DFT results

CrNi2 in I4/mmm by DFT-r2SCAN -> lattice constant a 2.437 Å, lattice constant c 10.72 Å, density 8.833 g/cm³, mean distance to the nearest neighbour 2.437 Å, shortest distance between two atoms 2.437 Å